Computed values

r2SCAN on r2SCAN+rVV10 geometries gives one NH3 molecule in amorphous Si4O5N2 (at one cell's lowest site, centred 2.4 Å from the nearest atom of the undisturbed glass, closest contact N to Si 2.04 Å) (remark: not checked against measurements; a learned potential made the glass) an insertion energy (from the gas phase, negative when bound) of -0.59 eV.
RPBE on r2SCAN+rVV10 geometries predicts that a shorted capacitor of polar (Pca21) Hf0.5Zr0.5O2 (001) between Ti-ended TiN(111) electrodes (8 cation planes thick, ordered alloy, rock-salt TiN strained to fit the film, abrupt single-domain model, polarization counted from cubic fluorite, with 1/2 N added for each outermost cation at its top interface, polarized away from the top interface) (remark: the same calculation in HSE06 missed its lab check; the film became distorted at an interface) has an EC − EF at the interface that the polarisation points away from of 1.01 eV, an electron SBH at the interface on the head side of the polarization vector of 0.42 eV, a hole barrier Φh at the interface with negative bound polarization charge of 3.11 eV and an EF − EV at the interface that the polarisation points towards of 3.71 eV.
PBEsol on r2SCAN+rVV10 geometries gives a hexagonal wurtzite GaN(0001) slab between the N-terminated (111) surfaces of two NbN electrodes shorted together (8 cation monolayers, single-domain state, abrupt contacts to rs-NbN strained onto the film) (remark: the same calculation in HSE06 missed its lab check; in GaN, electron barriers came out too high and hole barriers too low) an EC − EF at the interface that the polarisation points away from of 1.23 eV, an electron SBH at the interface on the head side of the polarization vector of 0.89 eV, a hole barrier Φh at the interface with negative bound polarization charge of 0.69 eV and an EF − EV at the interface that the polarisation points towards of 1.04 eV.
r2SCAN+rVV10 predicts that polar orthorhombic (Pca21) Hf0.5Zr0.5O2 with Sb on 6.25% of the cation sites and compensating vacancies on 1.56% of the O sites (stress-free, one quasi-random Hf15Zr15Sb2O63 cell) (remark: not checked against measurements) has a ⟨ε∞⟩ of 5.02.
harmonic transition-state theory on optB88-vdW//rev-vdW-DF2 predicts that *SiIN(C(CH3)(NCH3))(CH3) → *Me-amd + *SiI on RuSi(110) (CsCl type, Ru/Si-term.) (Me-amd: N,N'-dimethylacetamidinate) (remark: the same calculation in rev-vdW-DF2 missed its lab check on barriers; the saddle has no imaginary mode on a rigid slab) has a log10 of the forward rate constant in s⁻¹ at 200 °C of 7.0, a log10 of the forward rate constant in s⁻¹ at 300 °C of 7.9, a log10 of the forward rate constant in s⁻¹ at 400 °C of 8.6 and a log10(k_rev/s⁻¹) at 300 °C, per site at unit coverages of 11.9.
HSE06 on r2SCAN+rVV10 geometries predicts that m-phase ZrO2 (P21/c) with a silicon content of 6.25% of all cations (epitaxially strained to the (111) plane of the polar phase at +1% biaxial strain, in its own lowest-energy orientation, single Zr30Si2O64 SQS) (remark: not checked against measurements; the polar phase is strongly distorted; the monoclinic phase is strongly distorted) has an energy above the polar Pca2_1 film of 24.6 meV per formula unit.
r2SCAN (VASP) gives N on Sb's site at the antiphase boundary on (110) in GaSb (space group F-43m) (charge 0) a Bader charge of N at the site nearest the fault plane of -1.3 e, a distance from N on the site closest to the fault plane to its nearest Ga neighbor of 2.079 Å, a distance of the N atom from its nominal position when occupying the site nearest the fault plane of 0.09 Å, a net atomic charge of N from Bader analysis, far from the fault of -1.3 e, a shortest nearest-neighbour distance d(N–Ga) at a site remote from the fault of 2.082 Å and a N off-site displacement (far from the fault plane) of 0.03 Å.
r2SCAN + a Boltzmann size-effect model predicts that MoPt (space group #51) (J ∥ [100] on (011), single crystal, Fuchs-Sondheimer-type diffuse surfaces with p = 0) (remark: not checked against measurements; its bulk resistivity comes from a calculation that missed its lab check) has a resistivity of a 5 nm wide square wire at 295 K of 26.9 uOhm cm, a resistivity of a 10 nm wide square wire at 295 K of 21.6 uOhm cm and a resistivity of a 20 nm wide square wire at 295 K of 18.8 uOhm cm.
r2SCAN+rVV10 gives aniline adsorbed on bare Cu(111) (coverage 1.14 per nm², intact) a net Bader charge of the adsorbate of 0.05 e and an adsorbate-induced work function change of -1.32 eV.
B2GP-PLYP-D3(BJ)//ωB97X-D3(BJ) gives the InO + Br⁻ channel of DEA to gaseous InOBr (remark: not checked against measurements) a 0 K thermochemical threshold energy of -0.37 eV.
r2SCAN+rVV10//rev-vdW-DF2 predicts that the surface reaction N2H4* + Cl* ⟶ NH2NH* + HCl* on the Mo(111) slab (remark: the same calculation in rev-vdW-DF2 missed its lab check; freeing the products takes more than this barrier; a reactant or product has no intact minimum) has a transition-state energy relative to the separately adsorbed reactants of 1.46 eV.
r2SCAN + T-matrix and Boltzmann transport predicts that Al on Si's site in diamond cubic Si (space group Fd-3m) (charge -1, no free-carrier scattering) (remark: this method missed its lab check on dopants that give free carriers) has a 300 K lattice thermal conductivity at a defect density of 1E17 cm-3 of 165 W m-1 K-1, a κL at 300 K with 1 × 10¹⁸ defects/cm³ of 164 W m-1 K-1, a 300 K lattice thermal conductivity at a defect density of 1E19 cm-3 of 161 W m-1 K-1, a κL at 300 K with 1 × 10²⁰ defects/cm³ of 136 W m-1 K-1 and a phonon heat conductivity for 1 × 10²¹ defects per cubic centimeter at 300 K of 83.7 W m-1 K-1.